Calculated properties

[r2SCAN ΔSCF] zinc-blende GaP in F-43m, Te on P's site next to a vacancy of Ga, charge -2, atom: P with 3 Ga at 2.31 to 2.32 Å, 2.2 Å from the defect (remark: such values missed their lab check, which had only other elements; one k-point can split like atoms by about 0.3 eV): ΔBE(P 2p) vs. defect-free bulk = -1.39 eV, initial-state term of ΔE_B(P 2p) (defective minus perfect crystal) = -1.38 eV, ΔE_B(P 2p) due to final-state effects (vs. the pristine host) = -0.01 eV
[PBEsol ΔSCF on r2SCAN geometries] zincblende InP, nearest-neighbor Cd_In–P_In pair, charge +1, atom: P with 4 P at 2.21 to 2.25 Å, part of the defect (remark: such values missed their lab check, which had only other elements; one k-point can split like atoms by about 0.3 eV): ΔBE(P 2p) vs. defect-free bulk = 3.12 eV
[PBEsol ΔSCF on r2SCAN geometries] sinoite (Si2N2O), nearest-neighbor Al_Si–P_Si pair, charge 0, atom: P with 1 O at 1.52 Å and 3 N at 1.65 Å, part of the defect (remark: such values missed their lab check, which had only other elements): P 2p BE shift referenced to the phosphorus-on-silicon defect with charge +1 = -0.88 eV
[r2SCAN ΔSCF] α-GaN, nearest-neighbor P_N–V_Ga pair, charge -3, atom: P with 3 Ga at 2.23 to 2.24 Å, part of the defect (remark: such values missed their lab check, which had only other elements): P 2p BE shift referenced to the phosphorus-on-gallium defect with charge +2 = -7.81 eV, initial-state contribution to the P 2p core-level shift relative to substitutional P on the Ga site in charge state +2 = -7.23 eV, core-hole screening contribution to the P 2p binding-energy shift with respect to substitutional P_Ga with charge +2 = -0.58 eV